regular As-As bond with added 2 F near the interface of Al₂O₃ on As-terminated In₀.₅Ga₀.₅As(001), bottom As-terminated (001) In₀.₅Ga₀.₅As/Al₂O₃ interface #2, site 1.2 Å into In₀.₅Ga₀.₅As
functional: HISS
remark: one site in one model; the passivant doesn't stay bonded at the defect; includes a wider rearrangement of the stack; the same calculation in HSE06 missed its lab check
energy of the 0/-1 transition level relative to the valence-band edge of In₀.₅Ga₀.₅As: 0.15 eV
energy of the -1/-2 transition level relative to the valence-band edge of In₀.₅Ga₀.₅As: 0.61 eV